optB88-vdW//rev-vdW-DF2 run on NbF5 adsorbed on Nb-precovered (16.9 nm⁻²) Si-terminated NbSi2(10-12), A = 1.53 nm² (remark: the same calculation in rev-vdW-DF2 missed its lab check on clean surfaces; the surface itself rearranges; an adsorbed state may be short-lived; it may split as it lands; a ligand has nearly left the adsorbed molecule; the layer has a lower arrangement that the search missed; the layer is metastable) finished: adsorption energy penalty vs. the clean surface (positive = weaker binding) = -4.43 eV
DD-RSH-CAM run on B-Nb2O5 (space group C2/c, No. 15), point defect F_i (remark: a lower state may be missing; the guest may have taken a host atom's site; this method missed its lab check) finished: (1+/1-) charge transition level above the VBM = 2.78 eV, (1+/1-) charge transition level below the CBM = 2.04 eV
HSE06 ΔSCF run on amorphous La2O3/amorphous HfO2 heterostructure, O atom (bonded to 5 La at 2.37 to 2.90 Å; 6.0 Å from the defect's centre; 5.0 Å into the amorphous La2O3 from the other interface) at an O vacancy (charge 0; 3.5 Å into the amorphous La2O3 from the interface) in a stack (remark: atoms' shifts narrowly missed their lab check; one small model of the interface; includes a wider rearrangement of the stack; atoms move off their sites; the atoms were relaxed in a higher electronic state) finished: core-level shift (CLS) of O 1s from its mean binding energy inside the pristine (defect-free) amorphous La2O3 = -0.12 eV
r²SCAN with semicore states run on non-crystalline In-Ga oxide of metal composition In:Ga = 2:1, In atom (bonded to 6 O at 2.13 to 2.25 Å) (the lower in coupling of 2 such), no defects, quench #4 (remark: such values missed their lab check, which had only other elements; a learned potential made the glass) finished: ¹¹⁵In quadrupolar coupling constant C_Q = -61 MHz
r2SCAN meta-GGA run on Ru (space group Fm-3m), in shear on (111) along [1-10], other stresses relaxed finished: E_strain at shear strain γ = 1.4% = 1.3 meV/atom, E_strain at shear strain γ = 3.5% = 7.9 meV/atom, E_strain at shear strain γ = 7% = 31.6 meV/atom
harmonic transition-state theory on RPBE//rev-vdW-DF2 run on Si2Cl6* → SiCl2SiCl3* + Cl* on the Si-terminated CoSi2(111) surface with 5.4 CH2CHCH2/nm² preadsorbed, A = 1.12 nm² (remark: the barrier may be too high, as the path starts above the reactants' lowest state; the surface itself rearranges; the layer rearranges into a higher form than its reference, and a lower one may exist; the barrier may be too low, as DFT didn't follow the whole path; may be too fast, as any rise to the separated fragments isn't counted) finished: log₁₀ of the reaction probability per gas-surface collision at 300 °C, without blocking by the layer = -22.7
harmonic transition-state theory on r²SCAN+rVV10//rev-vdW-DF2 run on the reaction Zr(CH3C(CH2)CH3)CpCl2* → ZrCpCl2* + CH3C(CH2)CH3* on Al-terminated D023-ZrAl3(110) (remark: the same calculation in rev-vdW-DF2 missed its lab check on barriers) finished: log10 of the reverse rate constant in s⁻¹ at 300 °C, per site at unit coverages = 1.9
HISS run on anatase (TiO2), point defect Sn_Ti, total magnetic moment 1 μB for q = +1 and 0 μB for q = 0 (remark: such values missed their lab check) finished: E(q = +1, Req of q = 0) − E(q = +1, Req of q = +1) = 1.40 eV, HR factor, q = +1, starting at the q = 0 geometry = 31, effective harmonic phonon energy of the q = +1 potential energy curve in the +1/0 configuration coordinate diagram = 41 meV, E(q = 0, Req of q = +1) − E(q = 0, Req of q = 0) = 1.52 eV, HR factor, q = 0, starting at the q = +1 geometry = 31, effective harmonic phonon energy of the q = 0 potential energy curve in the +1/0 configuration coordinate diagram = 44 meV